HF-mediated In–O bond scission in the In2O3 model cluster InCl2(H2O)-OIn(OH)2(H2O) in water, 3 further explicit waters, etchant at 1 mol/L, a path on which the metal first binds the new group by r2SCAN-D4/SMD//B3LYP-D4 (remark: this method missed its lab check; the change with temperature is unreliable; the metal has fewer neighbors than in many solids, so may react far more easily than its film; the metal may hold too few waters; ωB97M-V's barriers on metals are below measured ones; forms with a further bridge, which can be much lower, were left out) => decadic logarithm of the Eyring–Polanyi rate per bond in s⁻¹ at 80 °C with etchant at 1 mol dm⁻³ 8.0
copper (111) (clean starting surface, added iodine coverage 6.1 nm⁻²), recoil ejection of CuI from the surface, kick along the outward normal to the group CuI as a whole with ligands that it shared with its neighbours, which has 9 Cu-Cu and 2 I-Cu bonds to the surface and whose Cu lies 2.22 Å below the highest atom, 0.66 nm² cell at 0 K by DFT (r2SCAN) (remark: this method missed its lab check on differences between elements' cohesive energies) => unrelaxed removal energy of neutral CuI (all atoms fixed) 4.64 eV
wurtzite ZnO [P63mc], Cu on Zn's site next to In on Zn's site, charge +1, spin 1/2, about C1 symmetry, nucleus: O with 4 Zn at 1.96 to 1.97 Å, 5.03 Å from the atom with the most spin by PBEsol on HSE06 geometries => isotropic hyperfine interaction with the oxygen-17 nucleus -1.92 MHz, ¹⁷O anisotropic HFCC A_aniso (A∥ = A_iso + 2A_aniso) -1.54 MHz, ¹⁷O quadrupole coupling constant -0.52 MHz, integrated spin magnetization in the atom's Voronoi volume 0.009 electrons
gaseous antimony triiodide (SbI3), I atom (bonded to Sb; one of 3 alike), isolated molecule by all-electron r2SCAN ΔSCF on r2SCAN+rVV10 geometries (remark: its lab check passed, but lacked some of these elements) => I 3d5/2 binding energy shift relative to I bonded to H in gas-phase HI -1.35 eV